PBEsol+DMFT predicts that MoCo₄Pt (space group F-43m, #216) has a largest local d moment surviving at long times in the paramagnet of 0.490 μ_B, a maximum equal-time d-shell moment of 1.799 μ_B and a quasiparticle mass enhancement of 1.679. PBEsol+DMFT gives Co₂Pt₂Ni (space group Imm2, #44) a largest local d moment surviving at long times in the paramagnet of 1.218 μ_B, a maximum equal-time d-shell moment of 1.765 μ_B and a quasiparticle mass enhancement of 2.606.